DFT results

[r²SCAN] Zr₃Ta₅C₈ (zirconium tantalum carbide) [Cm, no. 8], neutral zirconium-on-tantalum antisite defect (ZrTa) (site 3 of 5), 48-atom simulation cell: electronic density of states near the Fermi level (within about 0.4 eV) = 0.255 states/eV per atom
[SevenNet-l3i5 (machine-learned potential)] Sm-Zn-Al compound SmZn₂Al₂ [I4/mmm, no. 139] (remark: not the ground state): E_form = -0.45 eV atom⁻¹
[r²SCAN] Sr-Ti-Sn compound SrTiSn₃ [P6₃/mmc, no. 194], (112̄0)-oriented surface, 13.8 Å thick film: surface energy per unit area = 0.97 J m⁻²
[r²SCAN] HfZrN2 [C2/m], (010) surface, 4.7 Å film: electronic density of states near the Fermi level (within about 0.2 eV) = 0.605 states/eV per atom
[GGA-PBEsol] Pt4Sn3GeSe4 [P1]: calculated band gap = 0.16 eV
[PBEsol+DMFT] Mn₂Hf₃S₈ (manganese hafnium sulfide) [C2/m, no. 12]: calculated band gap = 1.23 eV
[HSE] CoVO₄ (cobalt vanadium oxide) [C2/m, no. 12], (1 0 0)-oriented surface, 16.6 Å thick film: calculated band gap = 2.96 eV
[SG4] FrICl₂ [R3̄m, no. 166], (101̄0)-oriented surface, 10.9 Å thick film: CBM depth below vacuum = 3.38 eV
[r²SCAN] BaNb₄O₆ (barium niobium oxide) [P4/mmm, no. 123]: average volume per atom = 13.1 Å^3/atom
[r²SCAN] Ti₄AlC₃ (titanium aluminum carbide) [P6₃/mmc, no. 194], hafnium dopant on a titanium site (HfTi) (3-fold site), dopant: Hf, 4.17%: electronic density of states near the Fermi level (within about 0.4 eV) = 0.265 states/eV per atom
[HSE] Nb-Ir compound Nb₈Ir [I4/mmm, no. 139], (1 1 0)-oriented surface, 13.7 Å thick film: WF = 4.61 eV
[HSE] CdCu₂SiS₂Se₂ [C2, no. 5], bismuth dopant on a cadmium site (BiCd), 1-in-4 replacement: calculated HOMO-LUMO gap = 0.000 eV
[optPBE-vdW] Ca-In compound Ca₄In₃ [R3̄, no. 148], (112̄0)-oriented surface, 14.5 Å thick film: electronic density of states near the Fermi level (within about 0.2 eV) = 0.833 states/eV per atom
[r²SCAN] Ir2CoAl4 [R-3m], neutral Ir-on-Al antisite (13-fold site), 28-atom cell, from the pure elements: ΔEf = 2.46 eV
[BEEF-vdW] Rh-Al compound Rh₃Al [I4/mmm, no. 139], (1 0 0)-oriented surface, 3.8 Å thick film (remark: doubtful: it includes the strain energy of another functional's geometry): surface energy per unit area = 2.26 J m⁻²
[HSE] AgSnInSe₃ (silver tin indium selenide) [Cmcm, no. 63]: calculated maximum gap around the Fermi energy = 1.416 eV, calculated HOMO-LUMO gap = 1.416 eV
[PBEsol+DMFT] Heusler AlCo₂Zr, titanium dopant on a zirconium site (TiZr), 1-in-8 replacement: long-time d-shell moment in the paramagnet (maximum over sites) = 0.377 Bohr magnetons, instantaneous d-shell moment (maximum over sites) = 1.575 Bohr magnetons
[GGA-PBEsol] TiMoCu [P4/nmm], neutral Mo-on-Cu antisite, 24-atom cell: electronic density of states near the Fermi level (within about 0.4 eV) = 0.653 states/eV per atom
[LDA (VWN)] Pt₄Mg₈YCaSr₂ [Cm, no. 8] (remark: doubtful: it includes the strain energy of another functional's geometry): E_mix (ref. SrCaMg₄Pt₂ and SrYMg₄Pt₂, both Amm2) = -0.071 meV/atom
[OFR2] Au₂N₄TeSe [P1, no. 1] (remark: doubtful: it includes the strain energy of another functional's geometry): E_form = -0.02 eV atom⁻¹
[r²SCAN] ZrCuGaGe (zirconium copper gallium germanide) [P4/nmm, no. 129]: unit-cell edge length a = 3.827 Å, lattice parameter c = 9.032 Å
[r²SCAN] FeAsSe [P2₁/c, no. 14]: average volume per atom = 15.8 Å^3/atom
[GGA-PBEsol] RbZnP (rubidium zinc phosphide) [P6₃/mmc, no. 194], (112̄0)-oriented surface, 6.1 Å thick film: surface energy per unit area = 0.51 J m⁻²
[TM] AuGeAs2 [I-42d], neutral Au vacancy, 32-atom cell: electronic density of states near the Fermi level (within about 0.4 eV) = 0.466 states/eV per atom
[r²SCAN] Sn₃Cd₄GeAs₈ [I4̄m2, no. 119]: calculated band gap = 0.00 eV
[GGA-PBEsol] SrGe₂O₅ [P1̄, no. 2], neutral strontium monovacancy (VSr), 48-atom simulation cell: total spin moment ms of the cell = 2 Bohr magnetons, largest atomic spin magnetic moment = 0.347 Bohr magnetons
[HSE06+D3(BJ)] In3Ga3S2Te4 [Cm], Se substituting for S (site 1 of 2), 1 in 6: calculated maximum gap around the Fermi energy = 1.387 eV, calculated HOMO-LUMO gap = 1.387 eV
[vdW-DF-cx] Ca₂IrNi₄Sb₃ (calcium iridium nickel antimonide) [C222, no. 21], iron dopant on a nickel site (FeNi) (site 3 of 3), 1-in-12 replacement (remark: doubtful: it includes the strain energy of another functional's geometry): substitutional energy = 0.30 eV
[GGA-PBEsol] LiNbO3-type ZnGeO₃, cadmium dopant on a zinc site (CdZn), 1-in-8 replacement: calculated maximum gap around the Fermi energy = 1.549 eV, calculated HOMO-LUMO gap = 1.549 eV
[HSE] Pd₂NiTe₂ (palladium nickel telluride) [Ibam, no. 72]: electronic density of states near the Fermi level (within about 0.2 eV) = 0.465 states/eV per atom
[vdW-DF-cx] Ba₄GeTeI₂ [P2/m, no. 10], neutral barium monovacancy (VBa) (next to 2 Ge, 3 I and 1 Te), pure-element reservoirs, 32-atom supercell (remark: doubtful: it includes the strain energy of another functional's geometry): ΔEf = 3.02 eV
[r²SCAN] TaNbAs₂ (tantalum niobium arsenide) [Pc, no. 7]: E_form = -0.72 eV atom⁻¹